Formula & Space group & System & Functional & Remark & E$_{vac}$ − E$_F$ [eV] \\
\hline
BaIr$_4$In$_6$ & - & film with its surfaces parallel to the (001) planes, thickness: approx. 10 Å, indexing: ordered cell, substitution: Al for outermost In & r2SCAN meta-GGA & - & 3.79 \\
Zr$_3$Mn$_3$Ge$_2$Si (10$\bar{1}$0) & P$\bar{6}$2m, #189 & 22.7 Å thin film & DFT (PBEsol) & - & 3.64 \\
Co$_3$PtPd (11$\bar{2}$0) & R3m, #160 & 6.6 Å thin film & r2SCAN meta-GGA & - & 4.59 \\
YZn$_2$Ga (10$\bar{1}$0) & P6$_3$/mmc, #194 & 11.1 Å thin film & r2SCAN meta-GGA & - & 3.11 \\
CaSc$_4$Pd$_5$ (110) & P4/mmm, #123 & 9.4 Å thin film & HSE06 hybrid DFT & - & 3.39 \\
Pt2PdSn6 & P-3m1 & (10-10) surface, 15.7 Å film & v2-sregTM & - & 4.43 \\
Nb2Si & I4/mcm & (100) surface, 12.3 Å film & DFT-LDA & - & 3.96 \\
VNiGa & P-6m2 & (11-20) surface, 8.1 Å film & DFT (PBEsol) & - & 4.79 \\
La$_4$YGa$_5$ (101) & P4/mmm, #123 & 14.4 Å thin film & r2SCAN meta-GGA & - & 3.30 \\
LaScZn$_2$ (110) & P4/mmm, #123 & 4.9 Å thin film & AM05 & - & 2.47 \\
LaRu$_2$GeSi (100) & I4mm, #107 & 6.3 Å thin film & DFT (PBEsol) & - & 4.14 \\
Ba$_5$Sr$_4$Mg (101) & P4/mmm, #123 & 8.6 Å thin film & HSE06 hybrid DFT & - & 2.41 \\
WCr & - & film with its surfaces parallel to the (001) planes, t$_{film}$ ≈ 13 Å, surface ∥ parent {110}_cubic, outermost Cr → Ti & r2SCAN meta-GGA & - & 4.99 \\
NbNiSi (001) & Pnma, #62 & 10.5 Å thin film & vdW-DF-cx & - & 3.95 \\
FeNi6 & R-3 & (11-20) surface, 9.8 Å film & HSE06 hybrid DFT & - & 4.17 \\
ScTa$_4$Fe$_5$ (101) & P4/mmm, #123 & 8.9 Å thin film & HSE06 hybrid DFT & doubtful & 3.89 \\
MnCoPt2Ni2 & P2/m & (001) surface, 19.0 Å film & r2SCAN meta-GGA & - & 4.86 \\
Sr$_2$Bi$_3$ (001) & Pnna, #52 & 9.9 Å thin film & r2SCAN meta-GGA & - & 3.15 \\
CaVB$_4$ (11$\bar{2}$0) & P6/mmm, #191 & 7.6 Å thin film & BEEF-vdW & - & 3.69 \\
MnFeAl$_2$ (100) & I$\bar{4}$m2, #119 & 3.6 Å thin film & HSE06 hybrid DFT & doubtful & 3.84 \\
AgZn4 & Immm & (001) surface, 13.6 Å film & DFT (PBEsol) & - & 4.19 \\
Ir$_4$Pt$_5$ (100) & I4/mmm, #139 & 12.4 Å thin film & r2SCAN meta-GGA & - & 5.12 \\
YGaGe (11$\bar{2}$0) & P3m1, #156 & 8.2 Å thin film & HISS & doubtful & 4.24 \\
tetragonal SrPdCuGe2 (100) & No. 119 & 6.5 Å thin film & HSE12 & - & 3.60 \\
SrPd$_2$Ga (10$\bar{1}$0) & P6$_3$/mmc, #194 & 11.3 Å thin film & DFT (PBEsol) & - & 3.44 \\
AuAg8 & I4/mmm & (100) surface, 4.3 Å film & HSE06 hybrid DFT & doubtful & 4.07 \\
HfZrSn (100) & Pnma, #62 & 11.7 Å thin film & HSE06 hybrid DFT & - & 3.65 \\
Ca$_5$Pd$_4$Ag (101) & P4/mmm, #123 & 3.4 Å thin film & HISS & - & 3.08 \\
TiNbFe$_4$ (10$\bar{1}$0) & P$\bar{3}$m1, #164 & 4.0 Å thin film & DFT (PBEsol) & doubtful & 4.26 \\
ScTi$_4$In$_5$ (110) & P4/mmm, #123 & 8.5 Å thin film & HSE06 hybrid DFT & - & 3.94 \\
La$_2$Ni$_2$Ga (010) & C2/c, #15 & 8.2 Å thin film & DFT (PBEsol) & - & 3.08 \\
YSc$_2$N$_3$ (100) & Pmmn, #59 & 8.1 Å thin film & DFT (PBEsol) & - & 2.89 \\